First-principles data

We ran r2SCAN meta-GGA on an O atom (bonded to 1 In, 1 Ga and 1 Zn; 3.94 Å from the defect) at interstitial H (charge -1; as a hydroxyl; nearest metals Zn at 2.6 Å, Zn at 2.7 Å, In at 2.7 Å, In at 2.9 Å and Zn at 3.4 Å) in amorphous InGaZnO4 (remark: such values missed their lab check; a learned potential made the glass; it may ionize in a larger cell; metals trap two of the electrons, and in HSE06 such forms are almost never as stable as charge +1) and found that its quadrupole coupling C_Q of ¹⁷O is 5.66 MHz and its field-gradient asymmetry η is 0.47.